## bare α-Al2O3(0001), surface Al atom (bonded to 3 O, and to N of the adsorbate; 0.4 Å above the adsorbate-free surface's top heavy atom) beside reacted SiH3(NiPr2) (split into C6H16NSi (on Al and O) and H (on Al)), coverage 0.73 per nm²
r2SCAN on r2SCAN+rVV10 geometries results
remark: other products may be lower
Q_Bader of Al (ground state): 2.46 e
Al Bader charge (core-hole state, incl. hole charge): 2.89 e